Calculated properties

formula	space group	system	method	γ_surf [J m⁻²]
Co2NiSi6	I4/mmm	(100) surface, 3.8 Å film	r²SCAN	1.72
Ru-Ir compound Ru2Ir	P-3m1	(0001) face, 6.6 Å film	PBEsol	3.05